Within r²SCAN+rVV10, RuVO5 (Pbcm) is found to have a formation enthalpy of -1.8 eV per atom.
Within r²SCAN+U, Mg3V7Si5O20 (C2/m) is found to have a formation enthalpy of -2.8 eV per atom.
Within DFT (r2SCAN), rhombohedral AlSi6 (aluminum silicide) (R-3m, no. 166) is found to have a formation enthalpy of 0.1 eV per atom.
Within DFT (r2SCAN), cubic intermetallic LiMnPtSn (F-43m, no. 216) is found to have a formation enthalpy of -0.6 eV per atom.
Within DFT (r2SCAN), Sr2LaGaS5 (Pnma) is found to have a formation enthalpy of -1.9 eV per atom.
Within DFT (r2SCAN), Cu2Sb-type MnAlGe is found to have a formation enthalpy of -0.2 eV per atom.
rhombohedral NiTcO3 (nickel technetium oxide) (R-3, no. 148) was studied in hybrid DFT (HSE06), where its formation enthalpy equals -1.5 eV per atom.
tetragonal intermetallic Mn2Pd2ZnAl (P4/mmm, no. 123) was studied in DFT (r2SCAN), where its formation enthalpy equals -0.5 eV per atom.
Within DFT (r2SCAN), Sn3VO5 (Pmmn) is found to have a formation enthalpy of -1.8 eV per atom.
Within DFT (PBEsol), LiScRhBi (F-43m) is found to have a formation enthalpy of -0.7 eV per atom.
CuMn2O3 (C2/m) was studied in r²SCAN+U, where its formation enthalpy equals -1.6 eV per atom.
orthorhombic HgCd2Te3 (mercury cadmium telluride) (Imm2, no. 44) was studied in DFT (r2SCAN), where its formation enthalpy equals -0.4 eV per atom.
triclinic Mn7Fe16O32 (manganese iron oxide) (P-1, no. 2) was studied in hybrid DFT (HSE06), where its formation enthalpy equals -1.8 eV per atom.
Within r²SCAN+U+rVV10, monoclinic CrSnF7 (chromium tin fluoride) (P21, no. 4) is found to have a formation enthalpy of -2.8 eV per atom.
Within DFT (r2SCAN), damiaoite (PtIn2) is found to have a formation enthalpy of -0.6 eV per atom.
Within DFT (r2SCAN), orthorhombic Y3ThSbO5 (Imm2, no. 44) is found to have a formation enthalpy of -3.3 eV per atom.
Within DFT (r2SCAN), cubic intermetallic Th2ZnIn (Fm-3m, no. 225) is found to have a formation enthalpy of -0.2 eV per atom.
Within DFT (r2SCAN), monoclinic SrGaO (strontium gallium oxide) (P21/m, no. 11) is found to have a formation enthalpy of -1.9 eV per atom.
Within DFT (r2SCAN), trigonal GaSi3 (gallium silicide) (P-3m1, no. 164) is found to have a formation enthalpy of 0.1 eV per atom.
tetragonal Ge (I-42d, no. 122) was studied in DFT (r2SCAN), where its formation enthalpy equals 0.5 eV per atom.
monoclinic Ba6In4NOF25 (Pm, no. 6) was studied in DFT (r2SCAN), where its formation enthalpy equals -3.3 eV per atom.
Within DFT (r2SCAN), trigonal Cu3InO6 (copper indium oxide) (P-3m1, no. 164) is found to have a formation enthalpy of -0.8 eV per atom.
cubic NaSbO3 (Pm-3m, no. 221) was studied in r²SCANh, where its formation enthalpy equals -1.7 eV per atom.
monoclinic La4O5 (lanthanum oxide) (P2/m, no. 10) was studied in DFT (r2SCAN), where its formation enthalpy equals -3.4 eV per atom.